First-principles data

HSE06 run on LaCu₅ (space group F4̄3m, no. 216) finished: lowest ω_opt(Γ) (< 0 if imaginary) = 84.72 cm^-1
r²SCAN run on SiGeS4 (space group P1) finished: heat of formation = -0.6 eV per atom